First-principles data

orthorhombic Ba2HgP2 in Cmc21
functional: r2SCAN
calculated band gap: 0.62 eV

tetragonal Al3Co2Zn in P4/mmm, (110) surface, 8.1 Å slab
functional: HSEsol
calculated band gap: 0.00 eV